compound, space group, functional, Fermi-level density of states [per eV per atom]
CaPd2Au intermetallic, "P4/mmm, No. 123", r2SCAN, 0.29
Mn2Ge (manganese germanide), "I4/mmm, No. 139", r2SCAN, 0.51
La3Ni2Si3 (lanthanum nickel silicide), "Cmcm, No. 63", r2SCAN, 0.50
LaPtAgAl5 intermetallic, "Imm2, No. 44", r2SCAN, 0.29
LaNi2GaSi (lanthanum nickel gallium silicide), "P4/nmm, No. 129", r2SCAN, 0.78
Ni2Ge (nickel germanide), "P-1, No. 2", r2SCAN, 0.37
RhCu6Zn, P-6m2, r2SCAN, 0.42
Sc5Rh4Al intermetallic, "P4/mmm, No. 123", r2SCAN, 0.34
MgRuRhSb (magnesium ruthenium rhodium antimonide), "F-43m, No. 216", r2SCAN, 0.41
YRu6As4, P-6m2, r2SCAN, 0.43
Ni3Pt intermetallic, "P4/mmm, No. 123", r2SCAN, 1.34
SrIrPdGa2, P4/nmm, r2SCAN, 0.41
YRh3Ge2, Imma, r2SCAN, 0.15
V2CoPd intermetallic, "P4/mmm, No. 123", r2SCAN, 0.83
Ba3Co4Si16 (barium cobalt silicide), "I4/mmm, No. 139", r2SCAN, 0.57
HfFe4P12 (hafnium iron phosphide), "Im-3, No. 204", r2SCAN, 0.051
Tl2AgCuCl6, I4/mmm, r²SCAN+U+rVV10, 0.16
CoNi2Pt intermetallic, "P4/mmm, No. 123", r2SCAN, 0.90
VCuGa, I4mm, r2SCAN, 0.41
BaAu3Si2 (barium gold silicide), "C2/m, No. 12", r2SCAN, 0.24
ThNp2F11 (thorium neptunium fluoride), "Ibam, No. 72", r²SCAN+U, 0.37
LaPaS3 (lanthanum protactinium sulfide), "Pnma, No. 62", r2SCAN, 0.13
MnP-type RhGe, -, r2SCAN, 0.46
Mg2Ga5 intermetallic, "C2/m, No. 12", r2SCAN, 0.32
PdPt9Zn2, P4/mmm, r2SCAN, 0.80
Nb4Ir5Zn intermetallic, "P4/mmm, No. 123", r2SCAN, 0.71
VCoNi2 intermetallic, "I-4m2, No. 119", r2SCAN, 0.69
MnFeNi14 intermetallic, "P4/mmm, No. 123", r2SCAN, 1.05
V6Mn5Fe, Immm, r2SCAN, 0.61
MgCo3Ru3P4 (magnesium cobalt ruthenium phosphide), "P-6m2, No. 187", r2SCAN, 0.59
Ba2CaBiO6, Fm-3m, r2SCAN, 0.60
CsCuScS3 (cesium copper scandium sulfide), "Cmcm, No. 63", r2SCAN, 0.49